As substituting for Te in MoSeTe (P-6m2) (under +1% of biaxial strain in the (0001) plane, 12.5% As) was studied in rev-vdW-DF2, where its lattice constant a equals 3.449 Å, its mean distance from the doped site to its 3 nearest neighbours equals 2.531 Å and its change in volume per atom equals -1.411 %.
Within PBE, a neutral interstitial C atom (C_i) in CoFe3B4 (#38) (24-atom simulation cell) is found to have a density of states within about 0.4 eV of the Fermi level of 0.574 states/eV per atom, a spin polarisation near the Fermi level of -16.51 %, a net spin moment of the cell of 5.075 μB and a largest spin moment on one atom of 1.010 μB.